Computed values

Compound	Symmetry	System	Method	Result
Nb5Ga	No. 10	ε_[100] = -0.75%, uniaxial	r²SCAN+D3(BJ)	N(E) within ~0.2 eV of E_F 0.838 states/eV per atom
Al2O3	No. 60	-	r²SCAN+D4	Γ-point frequency of the computational cell's topmost phonon branch 821.7 1/cm